wurtzite ZnO [P63mc], V_{O}–V_{Zn} complex, charge +1, spin 1/2, about C1 symmetry, nucleus: Zn with 4 O at 1.93 to 2.00 Å, 2.0 Å from the atom with the most spin, the higher in isotropic coupling's size of 2 such
functional: DD-PBE0 on HSE06 geometries
quadrupole coupling eQVzz/h of ⁶⁷Zn: 15.0 MHz
net spin on the atom (in its Voronoi cell): 0.010 electrons